DFT results

Within r2SCAN+rVV10, BeSO$_4$·4H$_2$O (I-4c2, No. 120) is found to have a total magnetic moment per atom of 0.00 μB per atom.
Within r2SCAN+rVV10, GdPdSi3 (P2/m) is found to have a total magnetic moment per atom of 0.00 μB per atom.
Sb$_2$Te$_3$ (Pnma, No. 62) was studied in HSE06+D3, where its total magnetic moment per atom equals 0.00 μB per atom.
Within r²SCAN, Fe5Ni4 (I4/mmm) is found to have a total magnetic moment per atom of 1.89 μB per atom.
Within r2SCAN+U, Cu5FeO8 (F-43m) is found to have a total magnetic moment per atom of 0.21 μB per atom.
sodium palladium oxide (Na$_2$PdO$_2$) (Cmc2$_1$, No. 36) was studied in HSE06+D3, where its total magnetic moment per atom equals 0.00 μB per atom.
calcium platinum fluoride (CaPtF$_6$) (R-3, No. 148) was studied in r2SCAN+rVV10, where its total magnetic moment per atom equals 0.00 μB per atom.
Within r²SCAN, the Na-Sn compound Na$_4$Sn (R-3m, No. 166) is found to have a total magnetic moment per atom of 0.00 μB per atom.
LiGeSbTe$_3$ (Imm2, No. 44) was studied in r²SCAN, where its total magnetic moment per atom equals 0.00 μB per atom.
Within r²SCAN, SrPd2Ga2 (P4/nmm) is found to have a total magnetic moment per atom of 0.00 μB per atom.
Within r2SCAN+rVV10, ordered HgTe$_{0.5}$Se$_{0.5}$ (P-4m2, No. 115) is found to have a total magnetic moment per atom of 0.00 μB per atom.
the Cu-Ga compound Cu$_7$Ga (Fm-3m, No. 225) was studied in r²SCAN, where its total magnetic moment per atom equals 0.00 μB per atom.
strontium gadolinium selenide (SrGd$_2$Se$_4$) (I-42d, No. 122) was studied in r²SCAN, where its total magnetic moment per atom equals 0.00 μB per atom.
indium fluoride (In$_2$F$_3$) (P2$_1$/c, No. 14) was studied in r2SCAN+rVV10, where its total magnetic moment per atom equals 0.00 μB per atom.
iridium boride (IrB) (P-6m2, No. 187) was studied in r²SCAN, where its total magnetic moment per atom equals 0.00 μB per atom.
Within r²SCAN, potassium mercury tin selenide (K$_2$HgSnSe$_4$) (I-42m, No. 121) is found to have a total magnetic moment per atom of 0.00 μB per atom.